formula & space group & case & theory & result \\
\hline
B2 VRu & Pm-3m & Cr substituting for V, 25% Cr & DFT-PBEsol & DOS within ~0.4 eV of E$_{F}$ 1.292 states/eV per atom; spin polarization P close to the Fermi level 27.37 %; cell spin magnetic moment 3.411 μB; maximum local spin moment 2.360 μB \\
Co$_{4}$RuNb & F$\bar{4}$3m & - & DFT-HSE06 & DOS within ~0.4 eV of E$_{F}$ 0.405 states/eV per atom; spin polarization P close to the Fermi level -47.54 %; maximum local spin moment 2.103 μB \\